Relaxed structures from a DFT study of Be on Au's site at the coherent twin boundary on (111) in Au (Fm-3m)

They can include metastable forms, forms that only their symmetry keeps from distorting, and reference structures, such as a clean host or a free molecule. Many lattices were held, and may come from another functional. Learned potentials proposed many of the starting structures, and made any amorphous part.

A periodic cell with the fault and a point defect at one site (167 Au and 1 Be atoms), relaxed in r2SCAN:
168
Lattice="8.7537 -5.054 0 0 10.108 0 0 0 33.4169" pbc="T T T"
Au 2.895 -0.006 0.001
Au 1.443 2.508 0.001
Au 7.234 4.175 2.325
Au 4.362 -0.851 2.367
Au 7.289 -0.886 2.375
Au 1.429 -0.819 2.412
Au 0.006 1.645 2.412
Au 5.802 1.656 2.368
Au 8.722 1.658 2.352
Au 1.445 4.202 2.367
Au 4.336 4.195 2.368
Au 5.798 6.723 2.352
Au 2.878 6.753 2.375
Au 2.868 1.655 2.455
Be 0.863 0.497 4.417
Au 5.807 -1.686 4.742
Au 7.299 0.787 4.734
Au 8.716 3.33 4.72
Au 5.807 3.351 4.741
Au 1.445 5.87 4.742
Au 4.332 5.926 4.734
Au 7.242 5.881 4.72
Au 2.826 -1.558 4.759
Au 4.341 0.849 4.757
Au 0.064 3.225 4.759
Au 2.906 3.333 4.757
Au 0.124 0.071 6.924
Au 4.375 -2.525 7.111
Au 7.304 -2.521 7.14
Au 2.946 0.024 7.122
Au 5.844 0.001 7.13
Au 1.495 2.538 7.122
Au 4.395 2.536 7.147
Au 7.313 2.545 7.122
Au 0.001 5.05 7.111
Au 2.924 5.059 7.13
Au 5.861 5.059 7.122
Au 1.47 7.584 7.14
Au 7.32 -4.22 9.485
Au 2.926 -1.684 9.523
Au 5.841 -1.686 9.523
Au 1.453 0.838 9.491
Au 4.384 0.845 9.533
Au 7.306 0.849 9.516
Au 0.005 3.374 9.523
Au 2.925 3.373 9.533
Au 5.849 3.376 9.519
Au 1.461 5.9 9.523
Au 4.39 5.901 9.516
Au 0.007 8.448 9.485
Au 5.845 -3.371 11.9
Au 1.461 -0.841 11.894
Au 4.38 -0.843 11.907
Au 7.298 -0.838 11.905
Au 0.003 1.684 11.894
Au 2.916 1.682 11.902
Au 5.842 1.688 11.905
Au 1.461 4.213 11.907
Au 4.384 4.213 11.905
Au 7.304 4.216 11.895
Au 0.005 6.746 11.9
Au 2.924 6.737 11.905
Au 4.381 -2.527 14.289
Au 7.299 -2.527 14.286
Au 0.004 0.001 14.286
Au 2.92 0.001 14.288
Au 5.838 0.001 14.289
Au 1.462 2.527 14.288
Au 4.379 2.527 14.288
Au 7.299 2.53 14.287
Au 0.003 5.056 14.289
Au 2.921 5.054 14.289
Au 5.841 5.054 14.287
Au 1.462 7.583 14.286
Au 7.299 -4.211 16.673
Au 2.922 -1.684 16.674
Au 5.841 -1.684 16.673
Au 1.462 0.843 16.673
Au 4.38 0.843 16.675
Au 7.298 0.844 16.673
Au 0.003 3.371 16.674
Au 2.921 3.37 16.675
Au 5.839 3.37 16.673
Au 1.463 5.898 16.673
Au 4.381 5.896 16.673
Au 0.004 8.425 16.673
Au 5.84 -3.368 19.059
Au 1.462 -0.841 19.06
Au 4.381 -0.841 19.059
Au 7.298 -0.841 19.06
Au 0.004 1.685 19.06
Au 2.921 1.685 19.06
Au 5.84 1.686 19.059
Au 1.463 4.213 19.059
Au 4.381 4.213 19.059
Au 7.298 4.213 19.06
Au 0.004 6.74 19.059
Au 2.922 6.74 19.06
Au 4.378 -2.527 21.446
Au 7.297 -2.527 21.445
Au 0.002 0 21.446
Au 2.921 0 21.446
Au 5.838 0 21.446
Au 1.462 2.528 21.446
Au 4.38 2.527 21.446
Au 7.297 2.526 21.445
Au 0.002 5.053 21.446
Au 2.92 5.054 21.446
Au 5.837 5.055 21.445
Au 1.461 7.581 21.445
Au 7.296 -4.212 23.842
Au 2.92 -1.685 23.843
Au 5.839 -1.685 23.843
Au 1.461 0.843 23.84
Au 4.378 0.841 23.844
Au 7.296 0.842 23.843
Au 0.002 3.37 23.843
Au 2.919 3.369 23.844
Au 5.837 3.369 23.842
Au 1.461 5.897 23.843
Au 4.378 5.896 23.843
Au 0.001 8.423 23.842
Au 7.295 -2.53 26.239
Au 2.917 0 26.239
Au 5.835 -0.002 26.24
Au 1.459 2.525 26.239
Au 4.376 2.525 26.24
Au 7.293 2.524 26.238
Au 0 5.051 26.241
Au 2.917 5.053 26.24
Au 5.834 5.052 26.238
Au 1.457 7.58 26.239
Au 4.376 7.58 26.241
Au 0 10.107 26.239
Au 8.748 -3.375 28.627
Au 7.288 -0.85 28.625
Au 4.369 -0.846 28.627
Au 2.91 1.679 28.631
Au 5.827 1.678 28.626
Au 8.747 1.68 28.625
Au 1.453 4.205 28.627
Au 4.368 4.205 28.626
Au 7.287 4.206 28.622
Au 2.909 6.735 28.625
Au 5.829 6.733 28.625
Au 1.452 9.262 28.627
Au 5.823 -1.695 31.012
Au 8.742 -1.696 31.014
Au 1.447 0.834 31.019
Au 4.362 0.834 31.02
Au 7.281 0.83 31.006
Au 2.904 3.359 31.02
Au 5.821 3.359 31.007
Au 8.741 3.361 31.01
Au 1.445 5.888 31.012
Au 4.36 5.889 31.006
Au 7.282 5.888 31.01
Au 2.903 8.417 31.014
Au 7.284 -2.547 33.406
Au 5.818 -0.017 33.397
Au 8.736 -0.021 33.395
Au 4.348 2.509 33.412
Au 7.271 2.505 33.382
Au 2.896 5.046 33.397
Au 5.806 5.043 33.382
Au 8.735 5.042 33.401
Au 1.437 7.58 33.406
Au 4.351 7.574 33.395

A periodic cell with the fault and a point defect at one site (167 Au and 1 Be atoms), relaxed in r2SCAN:
168
Lattice="8.7537 -5.054 0 0 10.108 0 0 0 33.4169" pbc="T T T"
Au 1.57 2.457 0.152
Au 4.372 -0.811 2.333
Au 1.538 -0.676 2.335
Au 5.804 1.676 2.335
Au 4.312 4.103 2.335
Au 2.904 6.762 2.349
Au 8.692 -3.359 2.369
Au 7.275 -0.829 2.352
Au 1.446 4.214 2.369
Au 7.278 4.202 2.35
Au 5.792 6.708 2.351
Au 0.017 6.779 2.351
Be 2.308 1.966 2.7
Au 4.321 0.859 4.635
Au 5.797 -1.679 4.722
Au 1.451 0.864 4.705
Au 7.263 0.858 4.721
Au 2.895 3.326 4.672
Au 5.827 3.364 4.728
Au 8.751 3.391 4.713
Au 1.432 5.903 4.732
Au 4.341 5.871 4.717
Au 7.254 5.897 4.74
Au 2.904 8.418 4.726
Au 8.695 -1.662 4.767
Au 7.265 -2.534 7.138
Au 2.9 0.001 7.107
Au 5.808 0.001 7.105
Au 8.732 0.005 7.135
Au 1.438 2.522 7.123
Au 4.35 2.517 7.1
Au 7.274 2.523 7.126
Au 2.895 5.039 7.107
Au 5.808 5.044 7.126
Au 8.736 5.052 7.118
Au 1.44 7.583 7.123
Au 4.354 7.576 7.124
Au 5.816 -1.687 9.52
Au 8.736 -1.69 9.522
Au 1.442 0.837 9.519
Au 4.36 0.838 9.509
Au 7.276 0.838 9.52
Au 2.902 3.365 9.515
Au 5.816 3.363 9.517
Au 8.736 3.364 9.521
Au 1.445 5.893 9.519
Au 4.358 5.892 9.519
Au 7.276 5.888 9.522
Au 2.901 8.421 9.518
Au 8.741 -3.375 11.905
Au 4.363 -0.845 11.903
Au 7.281 -0.847 11.905
Au 2.907 1.679 11.903
Au 5.821 1.68 11.903
Au 8.74 1.679 11.908
Au 1.447 4.207 11.904
Au 4.363 4.207 11.903
Au 7.282 4.206 11.906
Au 2.905 6.734 11.905
Au 5.822 6.735 11.908
Au 1.446 9.261 11.904
Au 7.287 -2.53 14.291
Au 2.909 -0.002 14.291
Au 5.827 -0.002 14.291
Au 8.745 -0.004 14.291
Au 1.45 2.524 14.29
Au 4.367 2.524 14.291
Au 7.285 2.524 14.291
Au 2.909 5.051 14.291
Au 5.826 5.051 14.289
Au 8.745 5.051 14.292
Au 1.45 7.579 14.289
Au 4.367 7.579 14.291
Au 5.83 -1.685 16.675
Au 8.749 -1.685 16.678
Au 1.455 0.842 16.678
Au 4.372 0.842 16.677
Au 7.29 0.842 16.676
Au 2.913 3.368 16.677
Au 5.832 3.37 16.676
Au 8.749 3.368 16.676
Au 1.454 5.895 16.675
Au 4.373 5.895 16.676
Au 7.291 5.896 16.675
Au 2.912 8.421 16.676
Au 5.837 -3.367 19.062
Au 1.46 -0.84 19.062
Au 4.379 -0.841 19.062
Au 7.295 -0.84 19.062
Au 0.001 1.686 19.063
Au 2.92 1.687 19.063
Au 5.838 1.687 19.062
Au 1.46 4.214 19.063
Au 4.378 4.214 19.063
Au 7.296 4.214 19.063
Au 0.001 6.741 19.062
Au 2.919 6.741 19.062
Au 4.384 -2.524 21.448
Au 7.302 -2.524 21.448
Au 0.006 0.003 21.449
Au 2.924 0.004 21.448
Au 5.842 0.003 21.449
Au 1.465 2.531 21.448
Au 4.383 2.53 21.448
Au 7.302 2.53 21.448
Au 0.007 5.057 21.448
Au 2.924 5.058 21.449
Au 5.842 5.057 21.448
Au 1.465 7.585 21.449
Au 7.304 -4.208 23.846
Au 2.927 -1.681 23.844
Au 5.846 -1.682 23.846
Au 1.469 0.847 23.845
Au 4.385 0.846 23.845
Au 7.305 0.845 23.845
Au 0.009 3.373 23.846
Au 2.927 3.372 23.846
Au 5.845 3.372 23.843
Au 1.468 5.899 23.846
Au 4.386 5.899 23.845
Au 0.009 8.426 23.845
Au 4.389 -2.525 26.239
Au 7.309 -2.526 26.243
Au 0.014 0.004 26.24
Au 2.93 0.004 26.244
Au 5.849 0.002 26.239
Au 1.471 2.529 26.247
Au 4.388 2.528 26.244
Au 7.307 2.529 26.239
Au 0.015 5.054 26.243
Au 2.929 5.054 26.242
Au 5.845 5.053 26.24
Au 1.472 7.586 26.24
Au 5.85 -3.373 28.62
Au 1.474 -0.835 28.631
Au 4.395 -0.845 28.623
Au 7.317 -0.847 28.628
Au 0.017 1.686 28.639
Au 2.931 1.685 28.634
Au 5.854 1.681 28.625
Au 1.473 4.208 28.64
Au 4.385 4.206 28.632
Au 7.311 4.213 28.619
Au 0.017 6.739 28.621
Au 2.931 6.735 28.62
Au 7.309 -4.215 31.011
Au 2.93 -1.691 30.999
Au 5.859 -1.692 31.002
Au 4.396 0.838 31.003
Au 7.32 0.833 31.005
Au 1.478 0.854 31.041
Au 2.924 3.355 31.044
Au 5.853 3.368 31
Au 1.474 5.894 31.015
Au 4.392 5.889 31.003
Au 0.019 8.42 31.003
Au 0.038 3.354 31.052
Au 4.383 -2.528 33.382
Au 7.315 -2.533 33.391
Au 2.961 0.003 33.396
Au 5.862 -0.008 33.376
Au 4.398 2.499 33.404
Au 7.305 2.524 33.387
Au 0.027 5.038 33.401
Au 5.833 5.047 33.401
Au 2.93 5.055 33.387
Au 1.466 7.597 33.408
Au 0.003 10.1 33.382

A periodic cell with the fault and a point defect at one site (167 Au and 1 Be atoms), relaxed in r2SCAN:
168
Lattice="8.7537 -5.054 0 0 10.108 0 0 0 33.4169" pbc="T T T"
Au 1.356 -0.783 2.196
Au 8.717 -3.373 2.334
Au 4.352 -0.831 2.343
Au 5.838 1.697 2.335
Au 1.449 4.203 2.335
Au 7.279 4.244 2.334
Au 2.895 6.753 2.343
Au 5.813 -3.357 2.362
Au 7.286 -0.837 2.352
Au 2.91 1.695 2.354
Au 8.741 1.686 2.354
Au 4.367 4.216 2.352
Au 7.278 -4.203 4.732
Au 2.885 -1.666 4.693
Au 5.813 -1.673 4.733
Au 8.74 -1.673 4.737
Au 1.44 0.838 4.7
Au 4.362 0.85 4.725
Au 7.278 0.854 4.733
Au 2.899 3.377 4.733
Au 5.818 3.374 4.737
Au 8.748 3.388 4.7
Au 1.444 5.905 4.725
Au 4.355 5.909 4.733
Au 8.741 -5.047 7.117
Au 4.359 -2.517 7.122
Au 7.28 -2.519 7.123
Au 2.902 0.005 7.111
Au 5.821 0.008 7.128
Au 8.741 0.011 7.128
Au 1.445 2.529 7.118
Au 4.36 2.532 7.128
Au 7.285 2.537 7.118
Au 2.903 5.062 7.128
Au 5.821 5.062 7.123
Au 1.446 7.591 7.111
Au 7.286 -4.207 9.519
Au 2.906 -1.678 9.515
Au 5.826 -1.68 9.52
Au 8.743 -1.679 9.518
Au 1.448 0.847 9.516
Au 4.363 0.846 9.519
Au 7.284 0.85 9.52
Au 2.905 3.374 9.52
Au 5.826 3.375 9.518
Au 8.743 3.376 9.516
Au 1.448 5.905 9.519
Au 4.367 5.902 9.52
Au 5.828 -3.365 11.906
Au 8.746 -3.366 11.906
Au 1.451 -0.838 11.905
Au 4.369 -0.838 11.904
Au 7.287 -0.838 11.905
Au 2.909 1.688 11.905
Au 5.828 1.689 11.905
Au 8.746 1.689 11.905
Au 1.451 4.215 11.905
Au 4.369 4.215 11.905
Au 7.287 4.216 11.906
Au 2.91 6.743 11.904
Au 8.748 -5.051 14.293
Au 4.372 -2.525 14.292
Au 7.29 -2.524 14.292
Au 2.914 0.002 14.291
Au 5.831 0.002 14.291
Au 8.749 0.002 14.292
Au 1.454 2.529 14.292
Au 4.372 2.529 14.292
Au 7.29 2.529 14.292
Au 2.914 5.056 14.291
Au 5.831 5.056 14.292
Au 1.455 7.583 14.291
Au 7.294 -4.212 16.678
Au 2.916 -1.684 16.678
Au 5.835 -1.684 16.678
Au 8.753 -1.685 16.679
Au 1.458 0.843 16.678
Au 4.375 0.841 16.678
Au 7.293 0.842 16.678
Au 2.916 3.37 16.678
Au 5.835 3.369 16.679
Au 8.753 3.369 16.678
Au 1.458 5.897 16.678
Au 4.376 5.896 16.678
Au 5.837 -3.371 19.064
Au 1.461 -0.844 19.065
Au 4.379 -0.845 19.066
Au 7.297 -0.845 19.066
Au 0.002 1.682 19.065
Au 2.922 1.683 19.065
Au 5.839 1.683 19.065
Au 1.462 4.209 19.065
Au 4.38 4.21 19.066
Au 7.298 4.21 19.065
Au 0.003 6.735 19.065
Au 2.921 6.737 19.066
Au 4.384 -2.532 21.453
Au 7.301 -2.532 21.451
Au 0.005 -0.004 21.453
Au 2.924 -0.003 21.451
Au 5.842 -0.004 21.453
Au 1.465 2.523 21.451
Au 4.384 2.523 21.452
Au 7.301 2.523 21.451
Au 0.006 5.049 21.452
Au 2.925 5.05 21.453
Au 5.843 5.05 21.451
Au 1.464 7.577 21.451
Au 2.926 -1.69 23.845
Au 1.467 0.837 23.85
Au 4.385 0.837 23.848
Au 7.304 0.838 23.848
Au 0.007 3.362 23.85
Au 2.926 3.363 23.848
Au 5.845 3.366 23.85
Au 1.467 5.891 23.848
Au 0.008 8.418 23.85
Au 7.303 -4.217 23.853
Au 5.845 -1.691 23.85
Au 4.386 5.89 23.85
Au 4.388 -2.534 26.243
Au 2.929 -0.006 26.244
Au 5.849 -0.005 26.241
Au 1.468 2.518 26.247
Au 4.388 2.52 26.244
Au 7.307 2.523 26.247
Au 0.011 5.047 26.244
Au 2.928 5.044 26.241
Au 1.469 7.574 26.244
Au 7.305 -2.535 26.253
Au 0.009 -0.006 26.25
Au 5.848 5.048 26.253
Au 5.859 -3.383 28.649
Au 1.472 -0.85 28.63
Au 4.4 -0.849 28.618
Au 7.309 -0.848 28.63
Au 0.008 1.671 28.649
Au 2.925 1.672 28.637
Au 5.854 1.682 28.628
Au 1.47 4.196 28.628
Au 4.388 4.201 28.63
Au 7.311 4.211 28.649
Au 0.014 6.738 28.637
Au 2.935 6.721 28.618
Au 2.967 -1.714 30.977
Au 5.867 -1.698 31.02
Au 1.449 0.815 31.049
Au 4.4 0.833 31.005
Au 7.317 0.858 31.025
Au 2.915 3.341 31.025
Au 0.004 3.368 31.015
Au 5.838 3.366 31.015
Au 1.479 5.88 31.005
Au 4.404 5.875 31.02
Au 0.019 8.445 31.049
Au 7.346 -4.242 31.114
Be 0.552 -0.319 33.033
Au 7.299 -2.557 33.408
Au 4.39 -2.535 33.389
Au 2.932 -0.007 33.374
Au 5.859 0.031 33.388
Au 1.389 2.404 33.402
Au 4.391 2.532 33.39
Au 7.366 2.648 33.402
Au 0.002 5.039 33.39
Au 2.903 5.017 33.388
Au 5.863 5.064 33.408
Au 1.472 7.571 33.374
